We ran HSE06 on monoclinic cesium neptunium fluoride (CsNp2F8) (C2/m) and found that its calculated min. direct gap is 0.12 eV. When triclinic C16H26N2S2 (P-1) is calculated with HSE06, the calculated min. direct gap is 4.19 eV and the calculated Eg (with SOC) is 4.06 eV.